First-principles data

Compound & Case & Method & Remark & Result \\
\hline
reaction RuCp2* + H* → Ru(Cp)* + CpH* on Ru(10-15) & - & r²SCAN+rVV10//rev-vdW-DF2 & this method puts whole depositions too far uphill & reaction energy relative to isolated adsorbed species, without coadsorbate interactions -1.34 eV \\
breakup of surface-bound CH$_{3}$C(O)CHC(CH$_{2}$)O into an adsorbed CH$_{3}$CCHC(CH$_{2}$)O fragment and one oxygen adatom on the scandium/silicon-terminated (010) face of ScSi (c the shortest axis, b the longest) & - & r²SCAN+rVV10//rev-vdW-DF2 & not checked against measurements; the program warned about an electronic state & reaction energy relative to isolated adsorbed species, without coadsorbate interactions 0.15 eV \\
CH$_{3}$CH$_{2}$CH$_{2}$* → CH$_{3}$CH$_{2}$CH* + H* on the Si-terminated (10$\bar{1}$1) surface of hexagonal MoSi$_{2}$ & - & rev-vdW-DF2 & not checked against measurements & reaction energy relative to isolated adsorbed species, without coadsorbate interactions -0.10 eV \\
surface reaction MoBr(ads) → Mo(ads) + Br(ads) on Mo(321) & - & RPBE//rev-vdW-DF2 & this method puts whole depositions too far uphill & reaction energy relative to isolated adsorbed species, without coadsorbate interactions -0.06 eV \\
NH$_{3}$(a) + I(a) → NH$_{2}$(a) + HI(a) on TaSi$_{2}$(10$\bar{1}$2) (Si-terminated) & - & RPBE//rev-vdW-DF2 & not checked against measurements; the surface itself rearranges & reaction energy relative to isolated adsorbed species, without coadsorbate interactions 0.75 eV \\
reaction Mo(CH$_{3}$NCH$_{2}$)* → Mo* + CH$_{3}$NCH$_{2}$* on Si-terminated Mo$_{3}$Si(110) & - & r²SCAN+rVV10//rev-vdW-DF2 & this method puts whole depositions too far uphill & reaction energy relative to isolated adsorbed species, without coadsorbate interactions 0.52 eV \\
α-cristobalite SiO$_{2}$(101) with 4.9 Q3 silanols (single Si-OH) per nm² & reaction Hf-O-H* + TiCl4 → Hf-O-TiCl3* + HCl (next cycle's ligand exchange; following O-H* + HfCl4 → O-HfCl3* + HCl and then O-HfCl3* + H2O → O-HfCl2(OH)* + HCl and then O-HfCl2(OH)* + H2O → O-HfCl(OH)2* + HCl and then O-HfCl(OH)2* + H2O → O-Hf(OH)3* + HCl; the grafted Hf is bonded to one O and one OH of the surface), 1.63 nm² surface cell & r²SCAN+rVV10 & not checked against measurements; other bonds change too & energy change on going from the separated reactants to the separated products -0.26 eV; E(adsorbed products) − E(separated reactants), before desorption -0.56 eV; desorption energy E$_{des}$ (gaseous product) 0.30 eV \\
O loss from CH$_{3}$C(O)$_{2}$CHC(CH$_{3}$)O* to give acac* + O* on Rh(211) & acac: acetylacetonate & r²SCAN+rVV10//rev-vdW-DF2 & not checked against measurements; the slab's lower magnetic state isn't used & reaction energy relative to isolated adsorbed species, without coadsorbate interactions -0.63 eV \\